RuAl (CsCl prototype), Σ5 (210)[001] symmetric tilt GB, Cl on Ru site, Ru-site substitution, d = 1.2 Å from the GB plane, GB area per solute 1.19 nm² | r²SCAN (remark: not checked against measurements; the solute relaxes over 1 Å off that site) | segregation energy from a substitutional site in bulk RuAl (negative if bound) -0.13 eV